Calculated properties

Pd8Pt2Sn [C2/m]
functional: HSE06 hybrid DFT
calculated electronic band gap: 0.00 eV

Ag3MnBr8 [C2/m]
functional: HSE06 hybrid DFT
calculated electronic band gap: 0.28 eV

BaSi(PO4)2 [C2/m]
functional: GW (G0W0@r2SCAN)
calculated electronic band gap: 8.82 eV

Sc5Co2 [C2/c]
functional: r2SCAN meta-GGA
net magnetization: 0.00 μB per atom

Mg3Zr2Ti2 [Cmmm]
functional: r2SCAN meta-GGA
ε2^inter(0.5 eV): 58
ε2^inter(0.75 eV): 53
ε2^inter(1 eV): 49
ε2^inter(1.25 eV): 47
ε2^inter(1.5 eV): 43
ε2^inter(2 eV): 33

C8H32N4O16P4 [P-1]
functional: r2SCAN + SOC
SOC-induced valence-band spin splitting: 0.00 meV
spin-splitting parameter α of the valence band: 0.00 eV Å
conduction-electron spin splitting: 0.00 meV
CB spin-splitting coefficient α: 0.00 eV Å

Ac(SO4)F [C2/m]
functional: r2SCAN meta-GGA
electron effective mass along the b axis: 0.45 m_0
electron mass 19° off the [10−1] direction: 0.56 m_0
effective mass of electrons in the [101] direction: 0.58 m_0

Rb2PmUTe4 [P2/m]
functional: r2SCAN+rVV10
density-of-states mass of conduction electrons: 0.62 m_0
effective conduction band density of states (300 K): 1.2e+19 cm^-3
energy of the next same-spin conduction band above the lowest conduction band: 0.00 eV
opposite-spin CB edge relative to the overall CB minimum: 0.18 eV
effective mass of a hole (m*h): 3.7 m_0
mh* (DOS): 3.5 m_0

CrNi2Cu [P4/mmm]
functional: r2SCAN meta-GGA
DOS at the Fermi level: 0.58 per eV per atom

AgPd2AuF8 [P-1]
functional: r2SCAN+rVV10
Néel temperature TN: 60 K
mean-field critical temperature: 84 K
TCW: 6.1 K
magnon band width: 69 meV
max. magnon speed: 25 km/s
velocity of the slowest spin waves: 5.2 km/s

BaZn2Ga6 [P4/mmm]
functional: r2SCAN meta-GGA
reflectivity (450 nm): 77 %
reflectivity (550 nm): 75 %
reflectivity (633 nm): 73 %
reflectivity (650 nm): 73 %

FePt [Cm]
functional: HSE06 hybrid DFT
calculated electronic band gap: 0.00 eV
lab value: FePt (P4/mmm): band gap = 0 eV (metallic, no gap)